HSE06 ΔSCF on r2SCAN geometries predicts that the (F(O) + P(Si)) complex in zircon-type hafnium orthosilicate (charge 0, atom: P with 3 O at 1.57 to 1.59 Å and 1 Si at 2.33 Å, part of the defect) (remark: such values missed their lab check, which had only other elements) has a P 2p XPS chemical shift vs. P on the Si site (q = +1) of -2.49 eV.
HSE06 ΔSCF on r2SCAN geometries predicts that Be on In's site next to interstitial H in zinc-blende InP (space group F-43m) (charge 0, atom: P with 1 H at 1.42 Å and 3 In at 2.57 Å, 1.4 Å from the defect) (remark: such values missed their lab check, which had only other elements; one k-point can split like atoms by about 0.3 eV) has a P 2p XPS chemical shift relative to the defect-free host of 0.60 eV.